DFT results

| compound | symmetry | system | method | remark | result | experimental value |
|---|---|---|---|---|---|---|
| Al3PAsSb | P3m1 | - | PBE+D3 | doubtful | conduction-band effective mass 0.34 m_0 | - |
| wolframite-type WFeO4 | - | - | BLYP | - | magnetization M 0.7 μB per atom | - |
| h-BN | P63/mmc | +0.75% biaxial strain in the (0001) plane | GLLB-SC | - | calculated E_gap 6.3 eV | unstrained BN (hexagonal, P63/mmc): band gap = 6.4 eV (approximate) |
| rhombohedral HfBa4O6 | R-3c | - | SevenNet-l3i5 (machine-learned potential) | - | volume 19 Å³/atom | - |
| monoclinic Al2LuScS6 | P21/c | - | PBEsol | - | conduction-band effective mass 1.38 m_0 | - |
| orthorhombic BiSbSe3 | Pnma | -1% [010] uniaxial strain | HSE06@PBE | - | calculated E_gap 1.2 eV | - |
| AuAgPb3 | C2 | - | r2SCAN | - | volume 26 Å³/atom | - |
| CuGa2O4 | Fd-3m | - | PBEsol | not the ground state; doubtful: it includes the strain energy of another functional's geometry | ΔH_f -1.5 eV per atom | formation enthalpy = -1228 kJ/mol (298 K) |
| rhombohedral ordered CdSe0.5Te0.5 | R3m | - | PBE+D3(BJ) | - | ΔH_f -0.5 eV per atom | - |
| rhombohedral Al2ZnP2I2 | R3m | at 1 gigapascals | rVV10 | - | length of lattice vector a 3.941 Å; unit-cell parameter c 83.12 Å; crystallographic density D_x 3.878 g/cm3; mean nearest-neighbour (NN) spacing 2.554 Å; smallest first-neighbour distance of aluminum 2.338 Å; longest Al bond length in the first coordination shell 2.975 Å | - |
| monoclinic Ti3WO8 | C2/m | -1% biaxial strain parallel to (001) | r2SCAN | - | length of lattice vector a 9.226 Å; b 5.888 Å; unit-cell parameter c 4.717 Å; crystallographic density D_x 5.904 g/cm3; mean nearest-neighbour (NN) spacing 1.964 Å; smallest first-neighbour distance of tungsten 1.963 Å | - |
| monoclinic GeSi6C | Pm | - | LDA | - | DOS near E_F (about ±0.2 eV) 0.085 states/eV per atom | - |
| monoclinic Al3GaIn2N6 | Cm | (001) plane strained biaxially by +1.5%, remaining dimensions unchanged | HSE06@PBE | - | calculated lowest direct bandgap 2.406 eV | - |
| monoclinic RuTiW2O8 | P2/m | - | SevenNet-l3i5 (machine-learned potential) | doubtful: it relaxed to a cell whose proportions differ from the given one's by over 8% | Voigt–Reuss–Hill shear modulus 58.72 GPa; VRH Young's modulus 161.2 GPa | - |
| HfVSe4 | P2/m | +1.5% biaxial strain in the (100) plane, other dimensions held | PBE+D3(BJ) | - | maximum site-projected spin moment 1.267 μ_B; energy difference ΔE with respect to the unstrained lattice 3.965 meV atom⁻¹; ⟨σ_∥⟩ (tension positive) 1.983 GPa | - |
| Na3PSe4 | I-43m | on the lattice of Na3SbSe4 | HSE06@PBE | - | calculated E_gap 2.3 eV | - |